DFT results

Formula; Symmetry; Method; Minimum Na–Br interatomic distance [Å]; Minimum Nd–Br interatomic distance [Å]; Minimum Fr–Br interatomic distance [Å]
Fr2NaNdBr6; Fm-3m; r2SCAN+rVV10; 2.85; 2.86; 4.04